Calculated properties

Calculations on tetragonal Ga2At3 (I4_1/amd) (ε_biax = +0.75% in the (110) plane) with r²SCAN (remark: doubtful) yield a density of states N(E) averaged over approximately E_F ± 0.2 eV of 0.135 states/eV per atom.
With GGA-PBEsol, we obtain for HfAu3S4 (P-43m) a density of states N(E) averaged over approximately E_F ± 0.2 eV of 0.864 states/eV per atom, a G_VRH of 14.19 GPa, a Hill-averaged Young's modulus of 36.87 GPa, a C11 of 67.00 GPa, a C12 of 12.40 GPa and a C44 of 8.86 GPa.
With WC, we obtain for orthorhombic nickel sulfide (Ni3S) (Cmcm) (ε_biax = +4.5% in the (001) plane) a density of states N(E) averaged over approximately E_F ± 0.2 eV of 1.181 states/eV per atom.
With mBEEF, we obtain for tetragonal Mo-Hf-Fe-Al compound MoHfFeAl (P4mm) a density of states N(E) averaged over approximately E_F ± 0.2 eV of 0.802 states/eV per atom, an average Fermi velocity of 2.827 10⁵ m/s, a spin polarization around the Fermi energy of 9.91 % and a maximum site-projected spin moment of 1.831 Bohr magnetons.